According to r²SCAN+U shifted to the HSE06 gap, SnCoMg30O32 (space group P4/mmm, tetragonal) has a theoretical onset above band gap of 0.93 eV, an onset of direct absorption at 10 per μm of 3.33 eV, a direct absorption at 589 nm of 0.00 per μm and an efficiency of an ideal solar cell 0.5 μm thick by direct absorption of 2.2 %. At the r²SCAN+U shifted to the HSE06 gap level, FeV2O10P2 (space group P21/c, monoclinic) shows a theoretical onset above band gap of 0.19 eV, an onset of direct absorption at 10 per μm of 3.59 eV, a direct absorption at 589 nm of 0.00 per μm and an efficiency of an ideal solar cell 0.5 μm thick by direct absorption of 10.0 %. At the r²SCAN+rVV10 shifted to the HSE06 gap level, C3H4N6O4 (space group Pna21) shows a theoretical onset above band gap of 0.19 eV, an onset of direct absorption at 10 per μm of 2.58 eV, a direct absorption at 589 nm of 0.00 per μm and an efficiency of an ideal solar cell 0.5 μm thick by direct absorption of 9.1 %. At the r²SCAN+rVV10 shifted to the HSE06 gap level, HfPbTl2S4 (space group C2/c, monoclinic) shows a theoretical onset above band gap of 1.05 eV, an onset of direct absorption at 10 per μm of 2.74 eV, a direct absorption at 589 nm of 0.00 per μm and an efficiency of an ideal solar cell 0.5 μm thick by direct absorption of 6.9 %. According to r²SCAN+rVV10 shifted to the HSE06 gap, RhCs2OCl5 (space group Cmcm, orthorhombic) has a theoretical onset above band gap of 0.12 eV, an onset of direct absorption at 10 per μm of 3.01 eV, a direct absorption at 589 nm of 0.00 per μm and an efficiency of an ideal solar cell 0.5 μm thick by direct absorption of 8.3 %. According to r²SCAN+rVV10 shifted to the HSE06 gap, TcCu2Cl6 (space group R-3, rhombohedral) has a theoretical onset above band gap of 0.06 eV, an onset of direct absorption at 10 per μm of 1.99 eV, a direct absorption at 589 nm of 32 per μm and an efficiency of an ideal solar cell 0.5 μm thick by direct absorption of 23.2 %. At the r²SCAN+U shifted to the HSE06 gap level, CrPdSbO6 (space group P42nm, tetragonal) shows a theoretical onset above band gap of 0.41 eV, an onset of direct absorption at 10 per μm of 2.91 eV, a direct absorption at 589 nm of 0.00 per μm and an efficiency of an ideal solar cell 0.5 μm thick by direct absorption of 12.1 %. At the r²SCAN+rVV10 shifted to the HSE06 gap level, tin(II) sulfide (space group I4/m, tetragonal) shows a theoretical onset above band gap of 0.61 eV, an onset of direct absorption at 10 per μm of 2.37 eV, a direct absorption at 589 nm of 6.8 per μm and an efficiency of an ideal solar cell 0.5 μm thick by direct absorption of 14.9 %. According to r²SCAN+rVV10 shifted to the HSE06 gap, ZnCd2AsI3 (space group Pm, monoclinic) has a theoretical onset above band gap of 0.13 eV, an onset of direct absorption at 10 per μm of 3.15 eV, a direct absorption at 589 nm of 1.3 per μm and an efficiency of an ideal solar cell 0.5 μm thick by direct absorption of 20.9 %. At the r²SCAN+rVV10 shifted to the HSE06 gap level, PuKCl5 (space group C2/c, monoclinic) shows a theoretical onset above band gap of 0.18 eV, an onset of direct absorption at 10 per μm of 4.02 eV, a direct absorption at 589 nm of 0.00 per μm and an efficiency of an ideal solar cell 0.5 μm thick by direct absorption of 7.6 %. At the r²SCAN shifted to the HSE06 gap + SOC level, SnAs2Te4 (space group R-3m, rhombohedral) shows a theoretical onset above band gap of 0.20 eV, an onset of direct absorption at 10 per μm of 0.63 eV, a direct absorption at 589 nm of 120 per μm and an efficiency of an ideal solar cell 0.5 μm thick by direct absorption of 3.3 %. According to r²SCAN+rVV10 shifted to the HSE06 gap, LiTl2CuTe2 (space group Ibam) has a theoretical onset above band gap of 0.77 eV, an onset of direct absorption at 10 per μm of 1.84 eV, a direct absorption at 589 nm of 20 per μm and an efficiency of an ideal solar cell 0.5 μm thick by direct absorption of 15.8 %.